Simulation summary

[HISS] oxygen atom at a regular site near the amorphous HfO₂/amorphous In₂O₃ interface, 0.0 Å into the amorphous HfO2 from interface 1, total charge +1, reaction: O-H → H on another O, sought towards the channel's middle (remark: one path at one site in one model; not checked against measurements): forward barrier = 0.13 eV, reverse barrier = 0.88 eV, reaction energy (final less initial state) = -0.75 eV
[HSE06] Si dangling bond (backed by two Ge and one Si) with Al in place of the Si near the interface of HfO2/SiO2 on Si0.75Ge0.25(001) strained to Si, lower Si₀.₇₅Ge₀.₂₅ (001) face against SiO₂, interface 4, 0.6 Å into Si₀.₇₅Ge₀.₂₅ (remark: one site in one model; one charge is only metastable; the defect moves or rebonds away from this site; this method missed its lab check): transition level above valence band of Si0.75Ge0.25 (-1/-2) = -0.44 eV
[r2SCAN+rVV10] β-Si₃N₄(0001) surface terminated with 6.0 NH₂ and 6.0 NH per nm², band of the bend of NH bonded to two Si (2 modes per cell) at the reacting site before the step N-H* + SiH2I2 → N-SiH2I* + HI, cell covering 1.5 square nanometres (remark: such values missed their lab check in r2SCAN+rVV10): harmonic wavenumber (intensity-weighted mean) = 1210 cm-1, harmonic wavenumber with D in place of H = 1015 cm-1
[r2SCAN] polar orthorhombic (Pca21) HfO2 with Se on 6.25% of the anion sites, unstressed, Hf₃₂O₆₀Se₄ simulation cell, polarization switching of 32 f.u. along the lowest unconstrained path identified (remark: not checked against measurements; the path passes a structure below both polar states): switching barrier = 5.8 meV per formula unit
[rev-vdW-DF2] SiF₂* on Si-terminated TaSi₂(101̄2): zero-point energy change on adsorption = 0.05 eV, net Bader charge on the adsorbate = -0.17 e, work function change on adsorption (one adsorbate per 1.53 nm²) = 0.14 eV, highest harmonic wavenumber of the adsorbate = 855 cm-1
[ωB97M-V//ωB97X-D3(BJ)] vapor-phase conversion of GaF₃ and Si₂H₆ into GaHF₂ and SiH₃SiH₂F by exchange of ligands (remark: not checked against measurements): activation enthalpy at 298 K (from separated reactants, singlet path) = 2.6 kJ/mol
[PBEsol on r2SCAN+rVV10 geometries] a free-standing (101) film of 6 cation layers cut from tetragonal (P42/nmc) HfO2, indexed on a 3.6 × 3.6 × 5.2 Å cell, bare, doped with 1 Mg for Hf and 1 O vacancy per 45 Å² cell, dopants in the outermost cation layer (remark: not checked against measurements; includes the doped film's leaving its phase): solution energy (taking up rock-salt MgO and giving off monoclinic HfO2) = -0.875 eV per Mg, change on doping in the vacuum-level step (face near the dopants minus far face) = 1.81 eV
[r2SCAN+rVV10//rev-vdW-DF2] deposition of solid Mo from MoF₅ vapor and 5/6 equiv of gaseous B₂H₆ with 5/3 BF₃ and 5/2 H₂ as gaseous byproducts (remark: this method missed its lab check, putting depositions too far uphill): electronic reaction energy = -4.51 eV, reaction free energy with each gas at 1 bar (200 °C) = -5.86 eV, reaction free energy with each gas at 1 bar (300 °C) = -6.10 eV, reaction free energy with each gas at 1 bar (400 °C) = -6.33 eV
[LAK ΔSCF on r2SCAN geometries] low-density non-crystalline InGaZnO₄ (mass density 4.75 g/cm³), O atom (neighbours Ga at 1.88 Å (which has 4 O), In at 2.03 Å (5 O), In at 2.11 Å (3 O); 3.15 Å from the defect) at an O vacancy (charge 0; the missing O was bonded to 1 In and 2 Ga; nearest metals In at 1.6 Å, Ga at 1.6 Å, Ga at 2.5 Å, Ga at 3.3 Å and Ga at 3.6 Å) (remark: not checked against measurements; a learned potential made the glass; includes a lasting rearrangement of the glass): core-level O 1s binding-energy shift (relative to its element's mean in the defect-free film) = -0.34 eV
[HSE06 ΔSCF on HSE06+D3(BJ) geometries] a-HfO₂-coated WS₂ monolayer, O atom (bonded to 4 Hf at 2.06 to 2.30 Å; 5.9 Å into the amorphous HfO2 from the interface) in a stack (remark: atoms' shifts narrowly missed their lab check; one small model of the interface): core-level O 1s binding-energy shift (relative to the mean line inside the amorphous HfO2) = 0.32 eV
[B3LYP-D4/C-PCM] the aqueous oxidation of the Si-H bond of SiH(SiH3)2-H (a cluster model of silicon) by H2O2, 3 further explicit waters, etchant at 1 mol/L, multistep oxidation (remark: this method missed its lab check): Gibbs energy rise at 25 °C (between the two points that set ωB97M-V's barrier) = 140.6 kJ/mol
[r2SCAN] amorphous In-Ga-Zn oxide (In:Ga:Zn = 1:3:6), O atom (bonded to 1 In, 1 Ga and 1 Zn; 2.73 Å from the defect) at an O vacancy holding one H (charge +1; as H on metal; the missing O was bonded to 1 Ga and 2 Zn; nearest metals Ga at 1.8 Å, Zn at 1.9 Å, Zn at 2.3 Å, Zn at 2.6 Å and Ga at 3.3 Å) (remark: not checked against measurements; a learned potential made the glass; without the cell's charged background, about 0.2 eV higher per unit of positive charge; with the core hole its sign may differ): initial-state O 1s binding-energy shift (relative to its element's mean in the defect-free film) = -0.27 eV, initial-state O 1s binding-energy shift (relative to the same atom without the defect) = 0.16 eV
[rev-vdW-DF2] otherwise H-terminated Si(001)-2×1, band of the symmetric N-H stretch of NH2 bonded to Ge (one mode per cell) at the reacting site after the step NH3(g) → NH2* + H* (at the two atoms of one dimer (bare Ge and bare Ge)), cell covering 2.4 square nanometres (remark: the product may have lower forms): harmonic wavenumber = 3367 cm-1
[LAK with a full core hole on r2SCAN geometries] amorphous In-Ga-Zn oxide (In:Ga:Zn = 5:1:3), O atom (neighbours In at 2.13 Å (which has 6 O), In at 2.16 Å (5 O), In at 2.27 Å (5 O), In at 2.28 Å (6 O)), defect-free, quenched sample 4, 1 eV broadening, energy scale calibrated to ZnO's measured peak (remark: not checked against measurements; a learned potential made the glass): peak cross-section of the O K-edge absorption (1st of 2 peaks) = 1.30 Mb, peak cross-section of the O K-edge absorption (2nd of 2 peaks) = 0.77 Mb
[ωB97M-V/SMD//B3LYP-D4] aqueous cleavage of the Si-O bond of SiF3-OSO2OH (a cluster model of SiO2 in sulfuric acid) by H3PO4, 1 M etchant, 3 more waters treated explicitly, associative channel (remark: this method missed its lab check): Gibbs energy barrier at 25 °C (largest rise from the reactants or any minimum reached first) = 37.3 kJ/mol, log10 of the Eyring rate per bond in s⁻¹ (25 °C, 1 mol/L of etchant) = 6.3
[r2SCAN-D4/SMD//B3LYP-D4 with 12 explicit outer waters] aqueous complex formation ([Cd(H₂O)₇]^2+ + NO₃^- = [Cd(NO₃)(H₂O)₅]^+ + 2 H₂O), ligand, in any protonation state: nitrate (remark: the same calculation in ωB97M-V/SMD missed its lab check; the method's mean absolute error on like measurements is 1.9 log units): log10 of the binding constant at 25 °C = 2.4